Simulation summary

Q: What does LDA+U give for O_i^× in hexagonal Fe3C (P6_322) (24 atoms per supercell)?
A: The density of states within about 0.4 eV of the Fermi level is 0.489 states/eV per atom, the spin polarisation near the Fermi level is -50.65 %, the net spin moment of the cell is 48.46 μB and the largest spin moment on one atom is 2.900 μB.

Q: What does DFT (PBEsol) give for N_i^× in tetragonal NbRh5Si (P4/mmm) (28 atoms per supercell)?
A: The density of states within about 0.4 eV of the Fermi level is 0.703 states/eV per atom.

Task: estimate the HSE06 hybrid DFT result for Pt_Ni in orthorhombic CaNi2O5 (Pmmn) (1 of 8 replaced).
Answer: density of states within about 0.4 eV of the Fermi level 0.009 states/eV per atom, net spin moment of the cell 6 μB and largest spin moment on one atom 0.894 μB

Task: estimate the r2SCAN meta-GGA result for tetragonal NiPd3Si4 (I4mm).
Answer: density of states within about 0.4 eV of the Fermi level 0.264 states/eV per atom and energy of mixing from NiSi and PdSi in the Pmmn structure 34.41 meV/atom